Simulation summary

compound, symmetry, case, functional, remark, result
Cd1 Cl6 Cs2 Sn1, Fm-3m, "I_Cl center, 1 in 18", r2SCAN, -, ΔE_sub 1.0 eV
O6 Os1 Pb1 Tl2, R-3, "Zr_Tl center, 1 in 6", vdW-DF2, doubtful: the cell isn't fully relaxed, total spin magnetic moment of the cell 0.000 Bohr magnetons; largest local magnetic moment (spin contribution) 0.006 Bohr magnetons
Na1 S2 Zr1, R-3m, "(11-20) face, 7.2 Å film", PBEsol, -, density of states within about 0.2 eV of the Fermi energy 0.363 states/eV per atom
Au7 Ca3 Pd2, C2/m, "(100) face, 9.0 Å film", HSE06, -, calculated energy band gap 0.0 eV